Calculated properties

According to HSE06 hybrid DFT, copper atom replacing molybdenum in a free-standing 2H-MoS₂ monolayer has a lowest-energy charge state for a mid-gap Fermi level of 0.00 e, an upper end of the range of stable charges of 1 e and a lowest thermodynamically stable charge state of -1 e.

At the dielectric-dependent range-separated hybrid r2SCAN level, OH on P's site in free-standing monolayer phosphorene shows a lowest-energy charge state for a mid-gap Fermi level of 0.00 e and an exclusively stable charge state of 0.00 e.

At the r2SCAN+rVV10 level, an adatom of Au on the S face of free-standing Janus 2H-MoSSe monolayer shows a lowest-energy charge state for a mid-gap Fermi level of 0.00 e.

According to dielectric-dependent range-separated hybrid r2SCAN, F adatom on free-standing monolayer 2H-WSe₂ has a lowest-energy charge state for a mid-gap Fermi level of -1 e, an upper end of the range of stable charges of 1 e and a lowest thermodynamically stable charge state of -1 e.

According to HSE06 hybrid DFT, the W_S–V_S complex with the vacancy across the layer in free-standing monolayer 2H-WS₂ has a lowest-energy charge state for a mid-gap Fermi level of 0.00 e, an upper end of the range of stable charges of 1 e and a lowest thermodynamically stable charge state of -1 e.

At the r2SCAN+rVV10 level, single Cl adatom on a freestanding 1T-SnS₂ monolayer shows a lowest-energy charge state for a mid-gap Fermi level of 1 e.

At the rev-vdW-DF2 level, Zr-substitutional Re in freestanding ML 1T-ZrS₂ shows a lowest-energy charge state for a mid-gap Fermi level of 0.00 e.

According to HSE06 hybrid DFT, aluminum adatom on a single layer of GaSe in vacuum, with no substrate has a lowest-energy charge state for a mid-gap Fermi level of 1 e, an upper end of the range of stable charges of 1 e and a lowest thermodynamically stable charge state of -1 e.

At the r2SCAN+rVV10 level, Se-substitutional O in freestanding ML 1T-SnSe₂ shows a lowest-energy charge state for a mid-gap Fermi level of 0.00 e.

According to r2SCAN+rVV10, a single C-for-B substitution adjacent to adsorbed atomic hydrogen in a monolayer of hexagonal BN in vacuum has a lowest-energy charge state for a mid-gap Fermi level of 0.00 e.

According to r2SCAN+rVV10, phosphorus atom replacing tellurium in a free-standing 2H-WTe₂ monolayer has a lowest-energy charge state for a mid-gap Fermi level of -1 e.

According to dielectric-dependent range-separated hybrid r2SCAN, S-substitutional Au in freestanding ML 1T-HfS₂ has a lowest-energy charge state for a mid-gap Fermi level of 1 e, an upper end of the range of stable charges of 1 e and a lowest thermodynamically stable charge state of 0.00 e.

At the dielectric-dependent range-separated hybrid r2SCAN level, the N_Se–V_Se complex with the vacancy across the layer in free-standing monolayer 2H-MoSe₂ shows a lowest-energy charge state for a mid-gap Fermi level of 0.00 e, an upper end of the range of stable charges of 1 e and a lowest thermodynamically stable charge state of -1 e.

According to rev-vdW-DF2, germanium atom replacing tellurium in a free-standing 2H-MoTe₂ monolayer has a lowest-energy charge state for a mid-gap Fermi level of 0.00 e.

At the dielectric-dependent range-separated hybrid r2SCAN level, Pt-substitutional Ag in freestanding ML 1T-PtS₂ shows a lowest-energy charge state for a mid-gap Fermi level of 0.00 e, an upper end of the range of stable charges of 1 e and a lowest thermodynamically stable charge state of -1 e.

According to r2SCAN+rVV10, a same-plane pair of adjacent oxygen vacancies in an isolated SnO monolayer (remark: a further charge may be stable) has a lowest-energy charge state for a mid-gap Fermi level of 0.00 e.